Calculated properties

interstitial fluorine in a monoclinic HfO2(010) stack between TiN(001) electrodes, 2.0 Å from the outermost atomic plane of the electrode at interface 1, 9.4×10¹³ cm⁻² by DFT-r2SCAN (remark: one site in one model; the defect moves or rebonds away from this site; includes another atom's leaving its site; includes a wider rearrangement of the stack; not checked against measurements) -> E_form (EF = electrode Fermi level, μ referenced to molecular F2) -5.52 eV